Calculated properties

Within r2SCAN, substitutional Ti on the Ir site at the Σ3 (111)[1-10] symmetric tilt grain boundary of CsCl-type IrAl (on the most open Ir site of the GB, 1 solute/0.62 nm²) (remark: not checked against measurements) is found to have a segregation energy from a substitutional site in bulk IrAl (negative if bound) of -0.44 eV.